First-principles data

[r2SCAN meta-GGA] CuAl2-type NiTa₂ [I4/mcm, tetragonal], (332) surface, spin polarisation off: electron work function = 4.32 eV
[HSE06 hybrid DFT] Mg2CdSe3 [Cc]: formation energy from the elements = -1.19 eV per atom
[r²SCAN+rVV10] Sn₂Rh [I4/mcm, tetragonal]: calculated density = 9.68 g/cc, energy relative to competing phases = 38 meV per atom, E_coh = 4.65 eV per atom, total density of states (TDOS) at EF = 0.39 per eV per atom; vs experiment: Sn2Rh (CoGe2 type): density 9.39 g/cm³ (low-temperature form)
[HSE06 hybrid DFT] InSiS₃ [R3̄, rhombohedral]: calculated smallest direct band-gap energy Eg,dir = 2.87 eV
[r²SCAN+rVV10] RbK₃Te₂O₆ [P3, trigonal]: calculated energy band gap = 3.83 eV
[r2SCAN meta-GGA] BiTi₂Zr [Cmcm, orthorhombic]: largest site-resolved magnetic moment = 0.70 μB, μ_0M_s = 0.00 T, magnitude of the spin polarization at the Fermi level = 0.00 %, ferromagnetic stabilization energy relative to the lowest competing magnetic order = -25 meV per magnetic atom
[r2SCAN meta-GGA] Co7Si16As [Fm-3m]: shear elastic modulus = 72 GPa, elastic modulus (E) = 190 GPa
[r2SCAN meta-GGA] vasilite (Pd₁₆S₇), (111) surface: r2SCAN E_ads(H₂O, molecular) = -0.98 eV